compound, space group, case, functional, remark, result
Bi3Se4 (bismuth selenide), R-3m, "nanosheet, layer count 1", LDA, -, density of states within about 0.2 eV of the Fermi level 0.345 states/eV per atom
intermetallic AuIn2, -, "thin film exposing the (111) face, ca. 11 Å thick, outermost indium exchanged for aluminum", LDA, -, density of states within about 0.2 eV of the Fermi level 0.387 states/eV per atom
body-centered cubic niobium metal, -, -, PBEsol, -, density of states within about 0.2 eV of the Fermi level 1.540 states/eV per atom; mean Fermi velocity 5.545 10⁵ m/s
intermetallic Ru3Co, Imm2, -, PBE, -, density of states within about 0.2 eV of the Fermi level 1.043 states/eV per atom; mean Fermi velocity 3.956 10⁵ m/s; spin polarisation near the Fermi level 4.86 %; largest spin moment on one atom 0.610 μB
intermetallic TiW(010) surface, Cmmm, 4.5 Å thick layer, WC, -, density of states within about 0.2 eV of the Fermi level 1.661 states/eV per atom
NaCl-type lutetium bismuthide(001) surface, -, 15.3 Å thick layer, r2SCAN, -, density of states within about 0.2 eV of the Fermi level 0.082 states/eV per atom
Ag, Fm-3m, "(110) surface, 11.7 Å film", BLYP, -, density of states within about 0.2 eV of the Fermi level 0.324 states/eV per atom
intermetallic LaAu3, -, "thin film exposing the (0001) face, thickness t ≈ 7 Å", PBEsol, -, density of states within about 0.2 eV of the Fermi level 0.342 states/eV per atom
K2NiF4-type Ba2RuO4, -, -, PBE, -, density of states within about 0.2 eV of the Fermi level 0.635 states/eV per atom
Hg2PBr, R3m, -, LDA, -, density of states within about 0.2 eV of the Fermi level 0.142 states/eV per atom
Ti, -, "(10-10) film, about 13 Å thick, with Al for the outermost Ti", r2SCAN, -, density of states within about 0.2 eV of the Fermi level 0.856 states/eV per atom
MoSi3C4, P3m1, -, PBE, -, density of states within about 0.2 eV of the Fermi level 0.174 states/eV per atom; shear modulus (Hill average) 140.1 GPa; Young's modulus (Hill average) 345.0 GPa; elastic constant C11 429.3 GPa; elastic constant C12 126.8 GPa; elastic constant C13 81.14 GPa
HfSeTe, P3m1, "nanosheet, N = 2 layers", LDA, -, density of states within about 0.2 eV of the Fermi level 0.237 states/eV per atom
PdNi, Pmmn, "(001) surface, 21.6 Å film", PBE, -, density of states within about 0.2 eV of the Fermi level 1.662 states/eV per atom; spin polarisation near the Fermi level -80.98 %; largest spin moment on one atom 0.865 μB
TiNi2AuZn2, P4mm, "(110) surface, 4.2 Å film", r2SCAN+rVV10, -, density of states within about 0.2 eV of the Fermi level 0.664 states/eV per atom
intermetallic MnFe3, Cmmm, -, PBEsol, -, density of states within about 0.2 eV of the Fermi level 1.063 states/eV per atom; mean Fermi velocity 3.062 10⁵ m/s; spin polarisation near the Fermi level 42.08 %; shear modulus (Hill average) 106.7 GPa; Young's modulus (Hill average) 278.1 GPa; largest spin moment on one atom 2.173 μB
intermetallic SnCu, -, "thin film exposing the (10-10) face, ca. 7 Å thick, outermost tin exchanged for gold", PBE, -, density of states within about 0.2 eV of the Fermi level 0.454 states/eV per atom
L12 ZrIr3(111) surface, Pm-3m, 11.5 Å thick layer, PW91, -, density of states within about 0.2 eV of the Fermi level 1.026 states/eV per atom
intermetallic ScNbGa2(110) surface, P4/mmm, 10.2 Å thick layer, PBE, -, density of states within about 0.2 eV of the Fermi level 0.723 states/eV per atom
Cs, P63/mmc, "(0001) surface, 4.4 Å film", r2SCAN+D3(BJ), -, density of states within about 0.2 eV of the Fermi level 1.025 states/eV per atom
YCo2Ge2 (yttrium cobalt germanide), I4/mmm, -, PBEsol, -, density of states within about 0.2 eV of the Fermi level 0.623 states/eV per atom
Hf2TiCN2(11-20) surface, P3m1, 7.9 Å thick layer, PBEsol, doubtful, density of states within about 0.2 eV of the Fermi level 0.395 states/eV per atom
Pt2GeSi, Pmma, -, rev-vdW-DF2, -, density of states within about 0.2 eV of the Fermi level 0.185 states/eV per atom
TaMoO4 (tantalum molybdenum oxide), P2_1/c, "(001) face, 7.4 Å thick layer", r2SCAN, -, density of states within about 0.2 eV of the Fermi level 0.299 states/eV per atom
intermetallic Fe3Co2(010) surface, Fmmm, 5.9 Å thick layer, r2SCAN, -, density of states within about 0.2 eV of the Fermi level 0.734 states/eV per atom; spin polarisation near the Fermi level -64.07 %; largest spin moment on one atom 2.918 μB
Hf3SSe3Te2, Cm, "nanosheet, layer count 1", rev-vdW-DF2, -, density of states within about 0.2 eV of the Fermi level 0.186 states/eV per atom
Ti2NCl(10-10) surface, P-3m1, 10.5 Å thick layer, PBE, -, density of states within about 0.2 eV of the Fermi level 0.538 states/eV per atom
W3Ge2Si4(100) surface, C2/m, 6.0 Å thick layer, PBEsol, -, density of states within about 0.2 eV of the Fermi level 0.406 states/eV per atom
BaSn3, P63/mmc, -, PBE+D3(BJ), -, density of states within about 0.2 eV of the Fermi level 0.423 states/eV per atom
γ-titanium aluminide, P4/mmm, -, PBEsol, -, density of states within about 0.2 eV of the Fermi level 0.931 states/eV per atom; mean Fermi velocity 3.606 10⁵ m/s
intermetallic CaLaCd2, -, "thin film exposing the (110) face, ca. 11 Å thick, outermost calcium exchanged for yttrium", r2SCAN, -, density of states within about 0.2 eV of the Fermi level 0.883 states/eV per atom
tr3-calcium disilicide(11-20) surface, -, 9.5 Å thick layer, r2SCAN, -, density of states within about 0.2 eV of the Fermi level 0.459 states/eV per atom